Computed values

formula & space group & case & theory & remark & result \\
\hline
WGeSi & Cmcm & (110) surface, 12.1 Å film & GGA-PBEsol & - & density of states within about 0.2 eV of the Fermi energy 0.410 states/eV per atom \\
TaSTe & R3m & - & DFT-LDA & - & density of states within about 0.2 eV of the Fermi energy 0.717 states/eV per atom; avg. Fermi velocity v_F 3.958 10⁵ m/s \\
body-centered cubic molybdenum & - & - & r2SCAN+D3(BJ)-ATM & - & density of states within about 0.2 eV of the Fermi energy 0.564 states/eV per atom; avg. Fermi velocity v_F 8.347 10⁵ m/s \\
Ta3CN2 & Amm2 & (010) surface, 4.6 Å film & GGA-PBE & - & density of states within about 0.2 eV of the Fermi energy 1.063 states/eV per atom \\
NiSi (nickel monosilicide) & Pmmn & (100) surface, thickness t = 10.4 Å & GGA-PBE & - & density of states within about 0.2 eV of the Fermi energy 0.382 states/eV per atom \\
TaN (tantalum mononitride) & P-62m & (10-10) surface, thickness t = 16.5 Å & DFT-LDA & - & density of states within about 0.2 eV of the Fermi energy 0.234 states/eV per atom \\
TaNb2CN2 & Immm & (010) surface, 4.4 Å film & r2SCAN+rVV10 & - & density of states within about 0.2 eV of the Fermi energy 0.392 states/eV per atom \\
PtAl2 & I4/mcm & (100) surface, 9.1 Å film & r²SCAN & doubtful & density of states within about 0.2 eV of the Fermi energy 0.409 states/eV per atom \\